Computed values

monoclinic C2N2NbTa7 in Pm, -1.2% biaxial strain in the (010) plane by PBEsol => DOS within ~0.4 eV of EF 0.355 states/eV per atom, strain energy Es 6.844 meV/atom, direction-averaged in-plane stress σip (positive for tension) -6.772 GPa